First-principles data

r2SCAN meta-GGA run on (010)-oriented FeB-type TiSi surface (Pnma, orthorhombic), 3.6 Å thick finished: N(E) within ~0.2 eV of EF = 0.620 states/eV per atom
PBE0@PBE run on (11-20)-oriented rhombohedral ordered Ba0.5Ca0.5F2 surface (R-3m, rhombohedral), 4.1 Å thick finished: theoretical band-gap energy = 8.4 eV
r2SCAN meta-GGA run on cubic Cr2NiO4 (Fd-3m, cubic), neutral chromium antisite on the nickel site, 28-atom host supercell, chemical potentials taken from the elemental phases (remark: doubtful: the cells may differ in a second way, such as a distortion that only some of them made, so their differences needn't come from the stated change) finished: formation enthalpy = -1.7 eV
PBE+D3(BJ) run on 1T-TaS2, ultrathin sheet, 1-layer finished: cleaving energy = 0.6 J m-2